Simulation summary

RhIrBaO₆ (#149), uniaxial [0001] strain of -1%; LAK; average DOS within approximately ±0.2 eV of the Fermi level: 0.374 states/eV per atom
Mn5Si (Cmmm), at 4 GPa; DFT-PBEsol; maximum first-shell bond length around manganese: 2.392 Å; volumetric change: -1.478 %